Calculated properties

Task: estimate the rev-vdW-DF2 result for V2ZrS4Te2 (P-3m1) (on the lattice of Hf2ZrS4Te2).
Answer: calculated band gap 0.00 eV

Task: estimate the r2SCAN meta-GGA result for CaMnRuSi2 (calcium manganese ruthenium silicide) (#119) (moments aligned in the same direction).
Answer: density of states N(E) averaged over approximately EF ± 0.4 eV 0.450 states/eV per atom, spin polarization around the Fermi energy -11.94 % and largest atomic spin magnetic moment 3.042 μB